formula & space group & system & method & remark & result \\
\hline
trimolybdenum silicide & Pm-3n, no. 223 & vacancies created by randomly removing Mo atoms, concentration 4% on the molybdenum sublattice, 3.1 per 100 sites overall, frozen ions, orientationally averaged & r²SCAN + Kubo-Greenwood on PBEsol geometries & not checked against measurements & residual resistivity 65.4 μΩ cm; residual resistivity per defect concentration 21 μΩ cm per % of sites \\
a-HfO$_{2}$ with a surface OH coverage of 6.7 per nm² & - & reaction O-H* + HfCp2Cl2 → O-Hf(C5H5)Cl2* + CpH (HfCp2Cl2 = dichlorobis(cyclopentadienyl)hafnium) at a full inhibitor layer of butanethiol (bound by BuSH + OH* → C4H9S* + H2O; 3.3 per nm²), 1.19 nm² supercell, gas pressure 10 Pa & transition-state theory on r²SCAN+rVV10 & not checked against measurements; a surface atom is drawn up, over an unknown barrier; from a constrained structure, not a true saddle; one patch of a glass that a learned potential made; with estimated vibrations & log10 of the prefactor of the reaction from the adsorbed state in s⁻¹ (250 °C) 11.6; log10 of the rate constant of the reaction from the adsorbed state in s⁻¹ (250 °C) -10.3 \\
beta-trisilicon tetranitride & - & Ge dopant on a Si site, overall spin moment 1 μB when the defect charge is -1, 0 μB when it is -2 & HISS & one charge is never the lowest (negative U); it has rearranged away from the named sites; this method missed its lab check & transition level above valence band (-1/-2) 4.45 eV; transition level below conduction band (-1/-2) 2.18 eV \\
AlN(11-20) surface without adsorbates & - & reaction NH3(g) → NH2* + H* (dissociative adsorption; NH2 goes to the Al atom and H to the N atom) at two bonded surface atoms (bare Al and bare N), periodic surface cell, 1.07 nm² & rev-vdW-DF2//r²SCAN+rVV10 & not checked against measurements & adsorption energy before reaction (negative if bound) -1.85 eV; reaction energy (from the separated reactants to the product) -1.45 eV \\